DFT results

Crystal	Symmetry	Functional	Result
PtAuS2O8	#12	r2SCAN	average platinum spin moment with its induced spin polarisation included 1 Bohr magnetons
Bi2Eu	#141	r2SCAN+U	average europium spin moment with its induced spin polarisation included 7.01 Bohr magnetons
Ba2Ni(BO3)2	R-3m	r2SCAN+U	average nickel spin moment with its induced spin polarisation included 2 Bohr magnetons
C2H8Cl3MnN	#14	r2SCAN	average manganese spin moment with its induced spin polarisation included 4.98 Bohr magnetons
NbMnMg2O6	#1	r2SCAN+U	average manganese spin moment with its induced spin polarisation included 4 Bohr magnetons
umangite (Cu3Se2)	-	r2SCAN	average selenium spin moment with its induced spin polarisation included 0.06 Bohr magnetons
Hf2Sb	#139	r2SCAN	average hafnium spin moment with its induced spin polarisation included 0.23 Bohr magnetons
CaMnSe2O8	#148	r2SCAN+U	average manganese spin moment with its induced spin polarisation included 5 Bohr magnetons
FeLa3O6	#36	r2SCAN+U	average iron spin moment with its induced spin polarisation included 5 Bohr magnetons
FeCaKCl5	#15	r2SCAN+U+rVV10	average iron spin moment with its induced spin polarisation included 4 Bohr magnetons
AgCa2TeO6	#1	r2SCAN	average silver spin moment with its induced spin polarisation included 1 Bohr magnetons
Sr2Mn2O5	Pbam	r2SCAN	average manganese spin moment with its induced spin polarisation included 3.86 Bohr magnetons
AgNa3F6	#14	r2SCAN	average silver spin moment with its induced spin polarisation included 2 Bohr magnetons
VRhCs2S4	#70	r2SCAN+rVV10	average rhodium spin moment with its induced spin polarisation included 2 Bohr magnetons
MnCaCl6	#5	r2SCAN+U+rVV10	average manganese spin moment with its induced spin polarisation included 3 Bohr magnetons
Al4FeSr	#51	r2SCAN	average iron spin moment with its induced spin polarisation included 1.47 Bohr magnetons